Crystal; Space group; System; Theory; Remark; Result
Pt2Si; I4/mmm; free-standing 0.92 nm diameter [110] nanowire, 24 atoms per repeat, as Pt16Si8, 300 K, current along the wire; r2SCAN meta-GGA; "not checked against measurements; gapped, so only thermal carriers conduct and the value is very unsure"; "conductance in the ballistic limit 0.655 G₀; Sharvin conductance per unit cross section G_Sh/A 0.0762 ×10¹⁵ S/m²; (G_bal/A)/(G_bal/A)_bulk 0.141; conductivity relative to bulk at the same constant relaxation time 0.0377"
AuAl2; Fm-3m; free-standing 1.07 nm diameter [110] nanowire, 21 atoms per repeat, as Al14Au7, 300 K, current along the wire; PBEsol + non-self-consistent spin-orbit coupling on rescaled r2SCAN geometries; "not checked against measurements; partly reconstructed from the ideal cut"; "ballistic-limit conductance (chemical potential shift Δμ = -0.2 eV) 6.15 G₀; ballistic-limit conductance (chemical potential shift Δμ = -0.1 eV) 5.73 G₀; ballistic-limit conductance (chemical potential shift Δμ = +0.1 eV) 6.07 G₀; ballistic-limit conductance (chemical potential shift Δμ = +0.2 eV) 6.32 G₀"
PtAl2; Fm-3m; free-standing 0.94 nm diameter [100] nanowire, 24 atoms per repeat, as Al16Pt8, 300 K, current along the wire; PBEsol on rescaled r2SCAN geometries; not checked against measurements; "ballistic-limit conductance (chemical potential shift Δμ = -0.2 eV) 3.06 G₀; ballistic-limit conductance (chemical potential shift Δμ = -0.1 eV) 4.23 G₀; ballistic-limit conductance (chemical potential shift Δμ = +0.1 eV) 6.24 G₀; ballistic-limit conductance (chemical potential shift Δμ = +0.2 eV) 6.95 G₀"
Pd2Al3; P-3m1; free-standing 0.64 nm diameter [10-10] nanowire, 15 atoms per repeat, as Al9Pd6, 300 K, current along the wire; RPBE on rescaled r2SCAN geometries; "not checked against measurements; partly reconstructed from the ideal cut"; "conductance in the ballistic limit 3.52 G₀; Sharvin conductance per unit cross section G_Sh/A 0.813 ×10¹⁵ S/m²; (G_bal/A)/(G_bal/A)_bulk 1.45; conductivity relative to bulk at the same constant relaxation time 0.814"
Re; P63/mmc; free-standing 0.77 nm diameter [10-10] nanowire, 15 atoms per repeat, 300 K, current along the wire; PBEsol on rescaled r2SCAN geometries; not checked against measurements; "ballistic-limit conductance (chemical potential shift Δμ = -0.2 eV) 4.14 G₀; ballistic-limit conductance (chemical potential shift Δμ = -0.1 eV) 2.59 G₀; ballistic-limit conductance (chemical potential shift Δμ = +0.1 eV) 5.09 G₀; ballistic-limit conductance (chemical potential shift Δμ = +0.2 eV) 5.45 G₀"
Pt2Al3; P-3m1; free-standing 0.62 nm diameter [0001] nanowire, 10 atoms per repeat, as Al6Pt4, 300 K, current along the wire; PBEsol on rescaled r2SCAN geometries; "not checked against measurements; gapped, so only thermal carriers conduct and the value is very unsure"; "conductance in the ballistic limit 0.117 G₀; Sharvin conductance per unit cross section G_Sh/A 0.0295 ×10¹⁵ S/m²; (G_bal/A)/(G_bal/A)_bulk 0.0895; conductivity relative to bulk at the same constant relaxation time 0.0434"
Al3Ir; P63/mmc; free-standing 0.56 nm diameter [10-10] nanowire, 12 atoms per repeat, as Al9Ir3, 300 K, current along the wire; RPBE on rescaled r2SCAN geometries; "not checked against measurements; partly reconstructed from the ideal cut"; "ballistic-limit conductance (chemical potential shift Δμ = -0.2 eV) 0.997 G₀; ballistic-limit conductance (chemical potential shift Δμ = -0.1 eV) 0.887 G₀; ballistic-limit conductance (chemical potential shift Δμ = +0.1 eV) 0.789 G₀; ballistic-limit conductance (chemical potential shift Δμ = +0.2 eV) 0.645 G₀"
OsSi; Pm-3m; free-standing 1.52 nm diameter [100] nanowire, 42 atoms per repeat, as Os21Si21, 300 K, current along the wire; r2SCAN meta-GGA; not checked against measurements; "conductance in the ballistic limit 14.3 G₀; Sharvin conductance per unit cross section G_Sh/A 0.613 ×10¹⁵ S/m²; (G_bal/A)/(G_bal/A)_bulk 1.41; conductivity relative to bulk at the same constant relaxation time 0.687"